First-principles data

| Formula | Space group | System | Theory | Remark | Result |
|---|---|---|---|---|---|
| monoclinic CoZn3F8 | C2/m, monoclinic | - | DFT (PBEsol) | doubtful | directionally averaged hole effective mass (harmonic mean) 8.889 m_0 |
| monoclinic Ga3In3Se4Te2 | Cm, monoclinic | freestanding sheet, thickness 1 layer | rev-vdW-DF2 | doubtful | E_vac − E_CBM 4.4 eV |